formula  symmetry  case  theory  result
K3O6Sc2Tl  C2/m  -  r²SCAN shifted to the HSE06 gap  refractive index at long wavelengths 1.96; electronic permittivity 3.84; refractive index at 589 nm 2.01; birefringence at long wavelengths 0.129; birefringence at 589 nm 0.150; Abbe number 23
IrMnSi2Sr  I-4m2  Mössbauer hyperfine parameters of 193Ir  r2SCAN  isomer shift against Ir metal (Ir) 0.21 mm/s
Al2La3O9V  C2/m  -  r²SCAN+U  nearest neighbours (Al–O) 1.88 Å; nearest neighbours (V–O) 1.95 Å; nearest neighbours (La–O) 2.66 Å
C4H8Cl3MnN  Cmc21  -  r²SCAN+rVV10  quadrupole coupling size (Mn) 8.83 MHz; highest NQR line (Mn) 2.36 MHz
C4H4ClN3  P21/c  -  r²SCAN+rVV10 shifted to the HSE06 gap  onset of direct absorption at 1 per μm 4.70 eV; theoretical onset above band gap 0.09 eV; onset of direct absorption at 10 per μm 4.75 eV; direct absorption at 589 nm 0.00 per μm; efficiency of an ideal solar cell 0.5 μm thick by direct absorption 0.0 %
Fe2Pd9Te  P4/mmm  -  r2SCAN  largest spin moment within a sphere 3.60 μB
C12H12BiCl3N2  P-1  -  r²SCAN+rVV10  energy of formation -0.20 eV/atom
Ce2EuS2F4  I4/mmm  -  r2SCAN  net moment 0.99 μB/atom